Simulation summary

glassy InGaZnO4, H atom (of a hydroxyl; nearest O at 0.971 and 2.03 Å; its O has In at 2.19 Å (which has 6 O), In at 2.21 Å (5 O), In at 2.30 Å (5 O)) at an O vacancy holding two H (charge +2; as one H on metal and a hydroxyl; the missing O was bonded to 2 Ga and 1 Zn; nearest metals Ga at 2.0 Å, Zn at 2.1 Å, Ga at 2.5 Å, Ga at 3.1 Å and In at 3.4 Å) by DFT (r2SCAN) (remark: such values missed their lab check, which had only other elements; a learned potential made the glass) → quadrupole coupling C_Q of ²H 0.281 MHz, field-gradient asymmetry η 0.04